Calculated properties

1. low-k organosilicate glass (SiCOH) with a 1:1 CH3:Si ratio (Si22C22O33H66 supercell), reaction Si-O + HCl → Si-Cl + H-O of one molecule with one Si-O bond, at one 1.64 Å bond picked for a low transition state, with the attacked Si bonded to O at 1.61, O at 1.64, O at 1.64 and C at 1.84 Å, and the leaving O to 2 Si at an angle of 127° to the bond: r2SCAN+rVV10 (remark: this method missed its lab check on reaction energies; the glass is a bond-switching model) reaction free energy (25 °C, 1 bar of each gas) 0.66 eV, reaction free energy (400 °C, 1 bar of each gas) 1.20 eV, reaction free energy (900 °C, 1 bar of each gas) 1.88 eV
2. B-O5Ta2, point defect Sb_Ta: DD-RSH-CAM (remark: the carriers may be the host's own; a charge may not be stable) most positive thermodynamically stable charge state 2 e
3. (101)-oriented α-cristobalite SiO2 with a single-silanol surface concentration of 4.9 × 10¹⁴ cm⁻², surface O atom (bonded to Si, and to Si of the adsorbate; level with the adsorbate-free surface's top heavy atom) beside the adsorbed product of the step O-SiMe2(NMe2)* + H → O-SiMe2(NMeCH2)* + H2 (earlier: SiMe2(NMe2)2 binds at O-H and loses NMe2 as HNMe2), coverage 0.61 per nm²: r2SCAN+rVV10 (remark: the product may have lower forms) bonded O–Si distance 1.61 angstrom, O–Si(ads) bond length 1.64 angstrom
4. a-Si3N4 slab terminated by NH2 (4.3 nm⁻²) and NH (4.3 nm⁻²), reaction C5H9O2* + H2 → tBuCOOH + H* at a full inhibitor layer of pivalic acid (bound by tBuCOOH + NH2* → C5H9O2* + NH3; 3.4 per nm²), 1.16 nm² cell: r2SCAN+rVV10 (remark: this method missed its lab check on layers' densities and losses; a higher saddle may lie on the way; its edge-sharing tetrahedra may be unusually reactive; one patch of a glass that a learned potential made; the slab has a lower form) ΔE_TS (vs. separated reactants) 1.81 eV, maximum activation energy from any minimum along the reaction path 1.77 eV
5. HfZrO4 (Pc), Al on Hf's site, polar orthorhombic phase, Hf and Zr in alternate (001) planes, charge 0, spin 1/2, about C1 symmetry, nucleus: O with 1 Hf at 2.02 Å and 2 Zr at 2.02 to 2.12 Å, 2.81 Å from the atom with the most spin: HSE06 (remark: a lower, rearranged state exists) oxygen-17 hyperfine interaction tensor eigenvalue closest to zero -0.39 MHz, ¹⁷O HFC principal value A_ii (second largest in magnitude) -0.52 MHz, largest-magnitude principal value of the ¹⁷O hyperfine tensor -9.16 MHz, core-polarization contribution to the ¹⁷O isotropic hyperfine coupling constant 2.15 MHz
6. wurtzite GaN (P63mc), Ru on Ga's site, net spin 1 μB at charge +2 and 0 μB at charge +1: HISS (remark: such values missed their lab check) Franck–Condon relaxation energy in charge state +2 after a vertical transition from charge state +1 0.53 eV, Huang–Rhys factor in charge state +2, starting from the geometry of charge state +1 9.1, 1D effective phonon energy ħΩ, charge +2, +2/+1 CCD 52 meV, Franck–Condon relaxation energy in charge state +1 after a vertical transition from charge state +2 0.55 eV, Huang–Rhys factor in charge state +1, starting from the geometry of charge state +2 9.3, 1D effective phonon energy ħΩ, charge +1, +2/+1 CCD 53 meV
7. BCl3 adsorbate on a clean amorphous InGaZnO4 substrate, coverage 0.86 per nm², intact: r2SCAN+rVV10 (remark: partly dissociated, with a bond stretched by over 18%; one small patch, and a learned potential made the glass; at best metastable, as a reacted form is lower in r2SCAN+rVV10) surface preparation energy (distortion to the adsorption geometry) 1.02 eV, adsorbate deformation energy 2.29 eV, interaction energy between the deformed adsorbate and the deformed surface -5.65 eV, nonlocal dispersion contribution to the adsorption energy -0.40 eV, ΔE_ZPE on adsorption 0.03 eV, highest-frequency harmonic mode of the adsorbate 1105 cm^-1
8. 4H-CSi, interstitial Zr (Zr_i) diffusion, path: the lowest for long-range travel within one plane, charge 0: r2SCAN (remark: a change of spin could lower the barrier; the supercell may bias an open shell's anisotropy; not checked against measurements) migration barrier at a hydrostatic volumetric strain of -1.5% 1.967 eV, migration barrier at a hydrostatic volumetric strain of +1.5% 1.951 eV, migration energy at -2% biaxial strain in the (001) plane 2.087 eV, migration energy at +2% biaxial strain in the (001) plane 1.764 eV, E_m under [100] uniaxial stress at -1% strain (most favourable orientation) 1.998 eV, E_m under [100] uniaxial stress at +1% strain (most favourable orientation) 1.905 eV
9. N_O in amorphous In-Ga-Zn-O (In:Ga:Zn = 4:2:3), at an O site originally bonded to Ga at 1.88 Å, Zn at 2.05 Å, Zn at 2.06 Å, In at 2.41 Å: HISS (remark: a learned potential made the glass; not checked against measurements, and a related check on crystals missed; one site in one model) O vacancy filling energy relative to ½N2 (q = 0 empty, q = -1 filled, E_F at the CBM, negative if exothermic) -1.27 eV, O vacancy filling energy relative to ½N2 (q = +2 empty, q = -1 filled, E_F at the CBM, negative if exothermic) -2.58 eV
10. oxygen vacancy (V_O) in amorphous indium gallium zinc oxide with In:Ga:Zn = 5:1:6, mean over sites: HISS (remark: a learned potential made the glass; not checked against measurements) lowest vacancy hopping barrier for a single hop in the +2 charge state 0.59 eV
11. fluorinated monoclinic HfO2(001), with 7.6 bridging F per nm², etch step *HfF2 + *O + HF(g) + H2O(g) → *HfF2-F + *O-H + H2O(g) (HF splitting its H-F bond over HfF2 and O, with H2O as the proton's relay), 1.06 nm² cell: r2SCAN+rVV10 (remark: the surface is metastable, as it has a lower form) zero-point vibrational energy correction to the coadsorption energy of both reactants before reaction 0.18 eV, zero-point vibrational energy correction to the overall reaction energy, separated reactants to separated products 0.10 eV
12. bilayer of MoSSe (S-Mo-Se from the bottom) in AbA CbC stacking, sites lettered from the bottom, anions in capitals: optB86b-vdW (remark: not checked against measurements) potential step (top vacuum minus bottom vacuum) 1375.7 mV, rigid-layer shear mode frequency 14.4 cm^-1, wavenumber of the rigid-layer breathing mode 29.8 cm^-1